First-principles data

Within r2SCAN+U, NiP$_4$O$_{12}$ in #15 is found to have a volume of 13 Å³/atom.

Within r2SCAN, SrInF$_5$ in #15 is found to have a field gradient Vzz (Sr) of -4.07 ×10²¹ V/m², a field gradient's asymmetry (Sr) of 0.85, a quadrupole coupling size (Sr) of 30.0 MHz, a highest NQR line (Sr) of 4.69 MHz, a field gradient Vzz (In) of 10.9 ×10²¹ V/m² and a field gradient's asymmetry (In) of 0.79.

Within r2SCAN with spin–orbit coupling, Cs$_4$PoO$_4$ in #2 is found to have a valence spin splitting of 0.00 meV, a valence spin splitting coefficient α of 0.00 eV Å, a conduction spin splitting of 0.00 meV and a conduction spin splitting coefficient α of 0.00 eV Å.

Sc2Mg2Pd in I4/mmm was studied in r2SCAN, where its volume equals 21 Å³/atom.